[HSE06 hybrid DFT] Si₄O₅N₂ layer on the (001) surface of silicon, Si atom (bonded to 4 Si at 2.36 to 2.47 Å; 1.9 Å from the defect's centre; 5.9 Å into the Si from the interface) at a Si vacancy (charge -1; spin moment 1 μB; 5.1 Å into the Si from the interface) in a stack (remark: one small model of the interface; atoms move off their sites; the defect has rebonded away from its first site): q_Si (IAO, ground state) = 0.01 e